We ran r2SCAN on Y<sub>2</sub>Pt<sub>3</sub>Ge in P6<sub>3</sub>/mmc and found that its ΔH<sub>f</sub> is -1.14 eV/atom.
When LiIrS2 in P3m1 is calculated with r²SCAN+rVV10, the net spin moment is 0.00 Bohr magnetons per atom.
When CsBaTa<sub>2</sub>S<sub>6</sub> in P2<sub>1</sub>/m is calculated with r2SCAN, the net spin moment is 0.00 Bohr magnetons per atom.
We ran the learned potential PET-MAD, at its own relaxed structure and not DFT's on Sc<sub>5</sub>Rh<sub>2</sub>Cd<sub>2</sub>Al<sub>3</sub> in F-43m and found that its MLIP-relaxed volume is 20.59 A^3/atom, its E<sub>f</sub> (MLIP energies, MLIP-relaxed geometries) is -0.512 eV/atom and its formation energy with respect to competing phases, with relaxations and energies from the same ML interatomic potential is 197 meV/atom.
When Li<sub>2</sub>BaTe<sub>2</sub> in I4/mmm is calculated with HSEsol, the ΔH<sub>f</sub> is -1.49 eV/atom.
When BaVS3 in Cmc21 is calculated with r2SCAN, the ΔH<sub>f</sub> is -1.66 eV/atom.
We ran PBE on TaFe<sub>6</sub>Ge<sub>6</sub> in P6/mmm and found that its volume per atom is 13.6 A^3/atom.
We ran HSE06 on HgO in R-3 and found that its computed direct band gap is 2.24 eV.